{"compound": "BaNbRhO₆", "space_group": "P312", "method": "PBEsol+DMFT", "largest long-lived d-shell local moment in the paramagnetic state [μB]": 1.349, "largest instantaneous d-shell moment m_inst [μB]": 1.857}
{"compound": "CaCu₄Zn₄", "space_group": "I4/m", "system": "(101) surface, 11.4 Å film", "method": "HSE06", "DOS near EF (about ±0.2 eV) [states/eV per atom]": 0.354}
{"compound": "ZnIn₃AsTe₄", "space_group": "P1", "system": "aluminum incorporated on the zinc sublattice (AlZn), 1 in 4", "method": "r2SCAN", "remark": "doubtful", "energy of substitution [eV]": 0.7}
{"compound": "LaAlTa2O8", "space_group": "P2", "method": "HSE12", "theoretical band-gap energy [eV]": 5.7}
{"compound": "U₂Ir₂In", "space_group": "P4/mbm", "system": "(100) surface, 3.8 Å film", "method": "r2SCAN", "theoretical band-gap energy [eV]": 0.0}
{"compound": "BaUO4", "space_group": "Pbcm", "system": "neutral F interstitial, 24-atom cell", "method": "HSE06", "theoretical E_LUMO − E_HOMO [eV]": 2.098, "net spin magnetic moment per cell [μB]": 1, "highest spin magnetic moment among all atomic sites [μB]": 0.671}
{"compound": "Ba2YFe3O8", "space_group": "P4/mmm", "method": "PBEsol+SOC", "remark": "not the ground state", "DOS near EF (about ±0.4 eV) [states/eV per atom]": 0.421, "highest spin magnetic moment among all atomic sites [μB]": 3.589, "magnitude of the largest atomic orbital magnetic moment [μB]": 0.037, "measured": "ordered moment = 3.8 μB (for Fe, 10 K, neutron diffraction)"}
{"compound": "AgCuIn₂Se₂Te₂", "space_group": "C2", "method": "r2SCAN", "lattice parameter along the a axis [Å]": 8.656, "unit-cell edge length b [Å]": 12.27, "c-axis length [Å]": 6.157}